Computed values

TPSS predicts that MoWVTiS8 (Pmm2) (remark: doubtful: it includes the strain energy of another functional's geometry) has an energy of mixing from V2WMoS8 and Ti2WMoS8 in the Pmm2 structure of 2.827 meV/atom.